At the HSE06+D3(BJ) level, a vacant O site near the amorphous HfO2/monolayer WS2 interface (a-HfO2 side, 4.3 Å from interface 2, site with 4 Hf nearest neighbors) (remark: one site in one model; one charge is only metastable; includes a wider rearrangement of the stack; not converged with the cell's size; a lower structure may be missing; this method missed its lab check; includes rebonding) shows an ε_vert(+1 → +2) − E_VBM(monolayer WS2) of 1.18 eV, a reorganisation energy released in charge state +2 after vertical charge transition from +1 of 1.83 eV and a total mass-weighted displacement, +2/+1 of 25.8 amu^½ Å.